{"compound": "clean W(110) surface", "system": "reaction HfCl4 → HfCl3* + Cl* at a full inhibitor layer of trimethylamine (bound by NMe3 → C3H8N* + ½ H2; 3.4 per nm²), less one molecule per cell,, A = 1.48 nm² per cell", "method": "r²SCAN+rVV10", "remark": "the inhibitors move aside, over an unknown barrier", "reacting Hf-Cl distance at the transition state [Å]": 3.29, "reacting Cl-W distance at the transition state [Å]": 2.51}
{"compound": "clean Cu(111) surface", "system": "reaction HfCl4 → HfCl3* + Cl* at a full inhibitor layer of hexafluoroacetylacetone (enol) (bound by Hhfac → C5HO2F6* + ½ H2; 2.7 per nm²), A = 1.48 nm² per cell", "method": "r²SCAN+rVV10", "remark": "the inhibitors move aside, over an unknown barrier", "reacting Hf-Cl distance at the transition state [Å]": 3.01, "reacting Cl-Cu distance at the transition state [Å]": 2.37}